{"compound": "AuAlTe₂", "space_group": "I4̄2d", "method": "DFT (PBEsol)", "bulk elastic modulus [GPa]": 57}
{"compound": "Ba₂Pb₂As₂O", "space_group": "I4/mmm", "method": "HSE06 hybrid DFT", "bulk elastic modulus [GPa]": 47}